When aqueous-phase scission of the indium–oxygen bond in InCl2(H2O)-OIn(OH)2(H2O) (a molecular model for In2O3) by the F⁻ ion (explicit solvation by 3 further H2O, 1 mol dm⁻³ etchant, mechanism in which the metal first coordinates the new ligand) is calculated with ωB97M-V/SMD//B3LYP-D4 (remark: this method missed its lab check; includes the metal's uptake of water; the metal may hold too few waters; forms with a further bridge, which can be much lower, were left out), the G(reactant complex) − G(separated reactants) at 25 °C is -47.4 kJ/mol, the free energy of the In–F bond-forming transition state TS1 relative to the isolated reactants at 25 °C is -10.2 kJ/mol, the ΔG of the intermediate vs. separated reactants (bond intact, new ligand other than H2O on the metal, 25 °C) is -56.5 kJ/mol, the G_rel(TS2) at 25 °C (In–O bond rupture, isolated reactants = 0) is -14.9 kJ/mol and the Gibbs free energy change from the separated reactants to the product complex at 25 °C is -25.8 kJ/mol. We ran r2SCAN on HSE06 geometries on a pair made of tungsten incorporated on the indium sublattice and nitrogen incorporated on the oxygen sublattice in monoclinic ZnGaInO4 [P2/m] (Ga and Zn ordered in rows, charge +1, spin 1/2, on the In site with 6 O at a mean 2.19 Å and the O site with 1 Ga and 3 In at a mean 2.15 Å, about Cs symmetry, nucleus: O with 1 Zn at 2.02 Å, 1 W at 2.05 Å and 2 In at 2.19 to 2.24 Å, 2.05 Å from the atom with the most spin, mean of 2 alike) (remark: sensitive to the k-mesh) and found that its ¹⁷O nuclear quadrupole coupling e²Qq/h is -1.34 MHz and its Voronoi atomic spin population ρ is 0.046 electrons. When an O atom (bonded to 2 Ga and 1 Zn; 3.98 Å from the defect) at an O vacancy holding two H (charge +2; as one H on metal and a hydroxyl; the missing O was bonded to 1 Ga and 3 Zn; nearest metals Zn at 1.8 Å, Zn at 1.9 Å, Ga at 2.2 Å, Zn at 2.9 Å and Ga at 3.3 Å) in a-InGaZnO (In:Ga:Zn = 1:3:2) is calculated with r²SCAN (remark: not checked against measurements; a learned potential made the glass; without the cell's charged background, about 0.2 eV higher per unit of positive charge; with the core hole its sign may differ), the O 1s binding energy shift in the initial-state approximation, relative to the O mean in the pristine film is 0.31 eV and the initial-state oxygen 1s core-electron binding energy minus that of the same atom without the defect is 0.08 eV. We ran HISS on an intact Hf–O bond close to the HfO2/Ge(001) interface (1.8 Å into the amorphous HfO2 from interface 1, the upper (001) face of Ge against HfO2, total charge 0, reaction: among the atoms of Hf-O + HF, a step that breaks O-Hf, O-Hf, O-Hf, O-Hf, Hf-O and O-H and forms O-Hf and O-H) (remark: one path at one site in one model; not checked against measurements) and found that its energy of the final state relative to the initial state is -0.70 eV. We ran r2SCAN+rVV10 on a surface Ga atom (bonded to 3 N, and to Cl of the adsorbate; level with the adsorbate-free surface's top heavy atom) beside reacted AlCl3 (split into AlCl2 (on Ga and N) and Cl (on Ga)) on clean GaN(10-10) surface (adsorbed at an areal density of 1.01/nm²) (remark: other products may be lower) and found that its shortest Ga–N bond length is 1.93 Å, its longest Ga–N bond length is 1.96 Å and its Ga–Cl bond length to the adsorbate is 2.22 Å. We ran RPBE//r2SCAN+rVV10 on the reaction BH2* + H* → BH* + H2(g) (elimination from an adsorbed fragment; the group's H leaves with the other site's H, and its B atom bonds to that site) at two bonded surface atoms (Ge-BH2 and Ge-H) on otherwise H-passivated Ge(110) surface (periodic surface cell, 1.36 nm²) (remark: not checked against measurements; other bonds change too) and found that its overall reaction energy, products separated is 1.16 eV. When random substitution of copper by zinc in cubic Cu [Fm-3m] (concentration of 5.8 per 100 host sites) is calculated with PBEsol, the rms displacement u_rms of atoms from their lattice sites is 0.02 Å and the largest principal strain against the perfect crystal at equal volume, in any cell, uncertain by up to 2 points is 0.8 %. When a C atom (in C2H3O2; bonded to 2 O and C) of reacted acetic acid (split into C2H3O2 (on Al) and H (on O)) on AlN(0001), with OH on three in four of the top Al atoms and H2O on the rest (coverage 1.00 per nm²) is calculated with r2SCAN on r2SCAN+rVV10 geometries (remark: the slab has an unscreened polarization field; the surface is metastable, as it has a lower form; other products may be lower; less sure, as electrons probably drifted into a level that the hole pulls down), the final-state Bader charge of C, including the core-hole charge is 0.51 e and the number of electrons gained by the adsorbate on core-hole formation from Bader analysis, which overestimates the charge transfer is 0.22. We ran BEEF-vdW on rev-vdW-DF2 geometries on an ordered monolayer of the phosphonic acid C10H6F17O3P (R-PO(OH)2 → RPO3H* + ½ H2, R = 1H,1H,2H,2H-perfluorodecyl) on pristine RuAl(110) (remark: this kind of calculation missed its lab check; r2SCAN+rVV10's magnetism here may be an artefact) and found that its energetically most favorable coverage on a per-molecule basis (out of 2.28, 2.66 and 3.19) is 3.19 molecules/nm². When Se on As's site next to a vacancy of As in zinc-blende GaAs [F-43m] (net spin 1 μB at charge +1 and 0 μB at charge 0) is calculated with r2SCAN + one-dimensional multiphonon theory with HSE06 coupling (remark: one charge is never the lowest (negative U); one vibration describes it poorly; such values missed their lab check badly, and real capture can be far faster), the direct multiphonon-emission cross section for valence-band hole capture at 300 K, q = 0 is 6.7e-16 cm². When an O atom (bonded to 4 In; 3.64 Å from the defect) at an O vacancy (charge +2; the missing O was bonded to 2 In and 2 Zn; nearest metals In at 2.0 Å, In at 2.2 Å, Zn at 2.6 Å, Zn at 2.9 Å and Zn at 3.1 Å) in a-InGaZnO (In:Ga:Zn = 3:1:1) is calculated with r²SCAN (remark: such values missed their lab check; a learned potential made the glass; includes a lasting rearrangement of the glass), the nuclear quadrupole coupling constant C_Q of ¹⁷O is -2.80 MHz and the electric-field-gradient (EFG) asymmetry η is 0.60. We ran r2SCAN+rVV10 on the reaction O-SiH2(NHtBu)* + O3 → O-SiH(NHtBu)(OOOH)* (oxidant's insertion; following O-H* + SiH2(NHtBu)2 → O-SiH2(NHtBu)* + tBuNH2; the grafted Si is bonded to one O of the surface) on α-cristobalite SiO2(101) with single silanols (one OH per surface Si) at 4.9 per nm² (periodic surface cell, 1.63 nm²) and found that its TS distance between the Si and O atoms that become bonded is 3.69 Å, its TS distance between the H and O atoms that become bonded is 1.52 Å, its d(Si–H) at the TS (bond cleaved) is 1.57 Å and its lower bound on ν_imag at the transition state is 133 cm^-1. When one N2 molecule in amorphous GeS2 (at one cell's lowest site, centred 3.32 Å from the nearest atom of the undisturbed glass, closest contact N to S 3.13 Å) is calculated with rev-vdW-DF2 on r2SCAN+rVV10 geometries (remark: not checked against measurements; a learned potential made the glass), the incorporation energy relative to the isolated gas species (negative if bound) is -0.19 eV. When a bilayer of ZrSSe (Se-Zr-S from the bottom) on ZrSSe (S-Zr-Se from the bottom) in AbC AcB stacking (registry given bottom first, anions in caps) is calculated with rev-vdW-DF2 (remark: not checked against measurements), the potential step (top vacuum minus bottom vacuum) is 93.9 mV, the wavenumber of the rigid-layer shear mode is 15.9 cm^-1, the interlayer breathing frequency ω_LB in the rigid-layer model is 35.5 cm^-1 and the site-averaged interlayer electrostatic potential difference φ_upper − φ_lower is 79.7 mV. When the reaction HCl(g) → HCl(surface, split or whole) on hydroxylated α-Al2O3(1-102), with 4.1 terminal OH and 4.1 bridging OH per nm², after adsorbing 1.6 HCl per nm² (1.22 nm^2 surface supercell) is calculated with rev-vdW-DF2//r2SCAN+rVV10 (remark: not checked against measurements; the starting surface has a lower form), the mean energy of reaction for building up this coverage from zero is -2.06 eV and the incremental reaction energy, averaged from 0.8 per nm² up to this coverage is -2.06 eV. When the third transition state in the aqueous cleavage of the Ge-Ge bond of Ge(GeH3)(OH)F-GeH3 (a cluster model of germanium) by water (3 further explicit waters, in pure water, associative path; at this point: H transfer) is calculated with ωB97M-V/SMD//B3LYP-D4, the IAO charge on the central Ge atom is 1.39 e and the q_IAO(leaving Ge) is -0.16 e. We ran binary-encounter-Bethe (BEB) theory on Hartree-Fock orbitals with an ωB97M-V threshold on gaseous GeH(OH) (name: hydrido(hydroxo)germanium) (remark: this method missed its lab check) and found that its total electron-impact ionization cross section at the peak is 5.68 Å². We ran HSE06-D3(BJ)//r2SCAN+rVV10 on the etch step (*Si)GeI3 + H2O(g) → *SiH + GeI3(OH)(g) (H2O breaking the last Ge-Si back bond) on Si(111), with one H on each top Si atom (1.15 nm² cell) (remark: r2SCAN+rVV10 missed its lab check on barriers; a lower path may exist; a structure isn't fully relaxed; its electronic state is in doubt) and found that its ΔE‡ relative to the adsorbed reactants is 2.50 eV, its relative TS energy (separated reactants = 0) is 2.26 eV, its E(TS) − E(adsorbed products) is 1.84 eV and its overall barrier height (greatest energy of any state above any preceding one, desorption steps included) is 2.50 eV. We ran r2SCAN+rVV10 on rescaled rev-vdW-DF2 geometries on Ir_Al in CoAl(110) (Al/Co-terminated, site depth 2.1 Å) (remark: the same calculation in rev-vdW-DF2 missed its lab check on pure metals; the slab may have a lower magnetic state; magnetic, but relaxed without spin) and found that its formation energy of substitutional Ir on the Al site (referenced to the elemental solids) is 2.29 eV and its segregation energy relative to the equivalent site 4.1 Å below the surface (negative if this site is favored) is -0.40 eV. We ran HSE06 on selenium incorporated on the oxygen sublattice in m-ZrO2 (4-coordinate O site, mean O–Zr bond length 2.21 Å, spin-only moments 1 μB (charge +5) and 0 μB (charge +4)) (remark: it has rearranged away from the named sites; one charge is never the lowest (negative U); an unsure charge correction; the host also self-traps holes; such barriers missed their lab check, and real ones can be far lower) and found that its classical hole capture barrier at charge +4 from the configuration coordinate diagram is 0.10 eV and its non-radiative hole-capture barrier by Marcus theory, starting from charge state +4 is 0.10 eV. When a Ga atom (bonded to 4 O at 1.87 to 1.89 Å) in amorphous In-Ga-Zn oxide (In:Ga:Zn = 2:3:1) (defect-free, quenched sample 3) is calculated with HSE06 on r2SCAN geometries (remark: such values missed their lab check; a learned potential made the glass), the ⁷¹Ga QCC (C_Q) is 13.7 MHz. When an ordered monolayer of the thiol C11H25NS (R-SH → RS* + H*, R = 11-aminoundecyl, H* on a surface anion) on clean rutile SnO2(110) slab (coverage 3.11 molecules nm⁻², 2 per surface cell) is calculated with r2SCAN+rVV10 on rev-vdW-DF2 geometries (remark: this kind of calculation missed its lab check; sensitive to the slab's thickness; such changes were mostly too negative), the work function shift ΔΦ on coating (vacuum-level step, excluding band bending) is -1.17 eV. We ran r2SCAN molecular dynamics on one impact of a neutral 25 eV F atom on MoS2 monolayer (incident at 90° to the surface plane, undeflected path 1.44 Å from one S and 1.89 Å from a second, both in the topmost layer, target temperature 0 K, depth increasing inward from the highest host atom) (remark: one trajectory, not a mean) and found that its nearest-neighbor distance d_NN of the projectile at 25.6 fs is 1.72 Å, its nearest-neighbor distance d_NN of the projectile at 34.8 fs is 1.83 Å, its nearest-neighbor distance d_NN of the projectile at 45.3 fs is 1.52 Å, its nearest-neighbor distance d_NN of the projectile at 60.6 fs is 2.45 Å and its nearest-neighbor distance d_NN of the projectile at 70.8 fs is 3.35 Å. We ran r2SCAN+rVV10 on HfS2, P-3m1 phase, with 11.1% of Hf replaced by Nb (1.7 × 10^21 cm^-3) (bulk vdW solid, neutral dopant array, undoped-host lattice parameters from r2SCAN+rVV10, site point group -3m) (remark: not checked against measurements) and found that its average Nb nearest-neighbor distance is 2.510 Å, its deviation of the niobium position from the ideal site is 0.00 Å, its supercell magnetic moment per dopant atom is 1 μ_B and its average first-nearest-neighbor (1NN) distance at the host site prior to substitution is 2.539 Å.